Simulation summary

Al1 O2 Tl1 (space group Pna2<sub>1</sub>, orthorhombic) by r2SCAN → stabilisation energy of the self-trapped hole relative to the delocalised hole 0.39 eV, depth of the in-gap state of the self-trapped hole 1.39 eV
HfO2: polar orthorhombic HfO2 with 2 Si and 2 H added, and 2 Hf removed, structure 1712ac by PBEsol → energy change from the start -2.15 eV
Li2CdCl4 (space group R-3m) by G₀W₀@r²SCAN → calculated G0W0 band gap 5.74 eV
Be1 S2 Zn1 (space group R3m, rhombohedral) by an optimally tuned hybrid (PBE-based, with a spin-orbit correction) → calculated direct–fundamental bandgap difference (optimally tuned hybrid functional) 0.71 eV
HO–Si–CH<sub>2</sub>–Si–Cl dimer under −1% strain by PBE → ΔE(strain + steric) 0.57 eV per dimer, ionisation energy I 4.81 eV
CaVO3(OH) (space group P1) by r2SCAN → average volume per atom 12.1 Å³ per atom
Al2 Li1 Pt1 (space group Fm-3m, cubic), (111)-oriented surface, same orientation, cut at a different position by r²SCAN+rVV10 → surface energy 1.47 J m-2
B4 Mg1 Mo4 (space group P-4m2, tetragonal), (001)-oriented surface by r²SCAN+rVV10 → surface energy 1.90 J m-2
GdMg3 (space group Fm-3m) by r2SCAN → magnetic moment per atom 0.00 μ_B/atom
yttrium oxytungstate (space group Ccce, orthorhombic) by r2SCAN → magnetic moment per atom 0.00 μ_B/atom
SrPb (space group Cmcm) by PBE → calculated density 6.54 g/cm^3, cohesive energy 2.83 eV/atom, density of states at the Fermi level 0.44 per eV per atom
Sr3SiO5 (space group I4/mcm) by r2SCAN → magnetic moment per atom 0.00 μ_B/atom